Simulation summary

* SnGeS₃ (P2₁/c): PBE+D3 formation energy from the elements -0.43 eV per atom
* Pb7Bi4Se13 (C2/m): PBEsol formation energy from the elements -0.45 eV per atom
* rock-salt YN: r²SCANh formation energy from the elements -1.97 eV per atom; vs lab value: formation enthalpy = -71.5 kcal/mol (fcc, 298 K)
* K2WO4 (C2/m): r²SCAN formation energy from the elements -2.35 eV per atom; vs lab value: formation enthalpy = -1581.6 kJ/mol (monoclinic, 298 K)